First-principles data

InAgTeSe (P2/m, No. 10); r²SCAN; energy of formation -0.30 eV/atom
ordered GaSe0.25S0.75 (C2/m, No. 12), 50% unlike-species pairs, C2/m ordering; HSE06+D3; volume 22.8 Å³/atom
ZrCoNi (Cmcm, No. 63), in the TaCoNi lattice; r²SCAN; bulk modulus 262 GPa
In6PAs5 (R3, No. 146); r²SCAN; volume 28.0 Å³/atom
SiS (Cmc21, No. 36), uniaxial strain ∥ [100]: +2.25%, transverse dimensions constant; LDA (remark: doubtful: the cells may differ in a second way, such as a distortion that only some of them made, so their differences needn't come from the stated change); calculated band gap 0.36 eV
Lu6CN2 (C2/m); HSE06; volume 19.5 Å³/atom
Ca3Ag2Sn2As4 (P-3m1, No. 164); TM; calculated band gap 0.00 eV
Co3Zn4 (R-3m, No. 166), in the Ir3Zn4 lattice; PBEsol+SOC (remark: doubtful: a control may not isolate what it is meant to, or may not be quite as described); net moment 0.41 μB/atom
Ga5Al3N7As (P3m1); rVV10; energy of formation -0.75 eV/atom
beta-Ti; PET-OMat-S (machine-learned potential) (remark: doubtful: the cell is unstable against strain in DFT); shear modulus (Hill average) 13.35 GPa; Young's modulus (Hill average) 38.23 GPa; elastic constant C11 97.62 GPa; elastic constant C12 92.07 GPa; elastic constant C44 32.41 GPa; Poisson's ratio (Hill average) 0.432; vs measured: shear modulus 15.3 GPa (β (bcc), 1273 K, average computed from measured single-crystal constants); Ti (P63/mmc): Poisson's ratio 0.321 (293 K); Ti (hcp, P63/mmc): Young's modulus 110 GPa
CoPt2Ni3Si6 (P4mm, No. 99), uniaxial strain ε = +1% along [110]; SG4; reflectance at 589 nm 50.17 %; refractive index at 589 nm 3.489; extinction coefficient at 589 nm 2.803; refractive index at 193 nm 1.897; extinction coefficient at 193 nm 2.526
CdMnS2 (Cm, No. 8); PBEsol; mean electron mass 0.25 m_e
Mg2Al (Pnma, No. 62); OFR2; energy of formation 0.04 eV/atom
MnRhNiAl (Pmmm); r²SCAN; net moment 1.20 μB/atom
CaSn2Te3 (P-3m1, No. 164); HSE06; lattice constant a 4.512 Å; lattice constant c 11.11 Å; density 5.599 g/cm³; mean distance to the nearest neighbour 3.191 Å; shortest distance from Sn to its first shell of neighbours 3.183 Å; longest distance from Sn to its first shell of neighbours 3.205 Å
Hf6RuRh (I4/mmm); PET-OMat-S (machine-learned potential); lowest optical phonon at the zone centre (negative if imaginary) 85.09 cm⁻¹